formula, case, method, shortest bond from adsorbate Co to surface Zn [Å], shortest bond from adsorbate O to surface Zn [Å], shortest bond from adsorbate C to surface O [Å], largest change in d(Co–C) from the free to the adsorbed molecule [Å], largest change in d(C–O) from the free to the adsorbed molecule [Å], largest Δd(C-C) on adsorption [Å]
CoCp(CO)2 adsorbed on bare wurtzite ZnO(10-10), "coverage 0.75 per nm², intact", r²SCAN+rVV10, 2.41, 2.08, 1.36, 0.177, 0.093, 0.023